Computed values

calcium diiodide (CaI2) in Pnnm; DFT-LDA; hole effective mass m_h* harmonically averaged over directions 0.586 mₑ
ordered PbZr0.5Ti0.5O3 in Pmm2, -1.5% (001) biaxial strain; rev-vdW-DF2 (remark: doubtful); hole effective mass m_h* harmonically averaged over directions 0.516 mₑ